Calculated properties

We ran DFT-r2SCAN on RhPt2Al4 in R-3m, rhombohedral and found that its ratio of absorption cross-section to particle volume for a small sphere suspended in water at wavelengths of 400 to 700 nm is 22 μm²/μm³ and its ratio of absorption cross-section to particle volume for a small sphere suspended in water at wavelengths of 700 to 1350 nm is 5.8 μm²/μm³.
We ran DFT-r2SCAN on CaAu2Zn2Ga in P-3m1, trigonal and found that its ratio of absorption cross-section to particle volume for a small sphere suspended in water at wavelengths of 400 to 700 nm is 11 μm²/μm³ and its ratio of absorption cross-section to particle volume for a small sphere suspended in water at wavelengths of 700 to 1350 nm is 4.8 μm²/μm³.